Computed values

With ωB97X-D3(BJ), we obtain for gaseous GaCl2(iPr-amd)⁺ (doublet, cation of: dichloro(N,N'-diisopropylacetamidinato)gallium) a r(Ga-Cl) (center to ligand) of 2.104 Å, a r(Ga-N) (center to ligand) of 2.049 Å, a bond angle ∠(Cl–Ga–Cl) of 128 deg, a smallest angle subtended at gallium by its chlorine and nitrogen neighbours of 111 deg, a max. bond angle Cl-Ga-N of 113 deg and a bond angle ∠(N–Ga–N) of 63 deg.